Simulation summary

ωB97M-V//ωB97X-D3(BJ) gives the gas-phase dissociative ionization e⁻ + Te(tBu)2 → Te(tBu)⁺ + tBu + 2 e⁻ (remark: not checked against measurements) a minimum energy thermochemically required for the reaction at 0 K of 9.87 eV.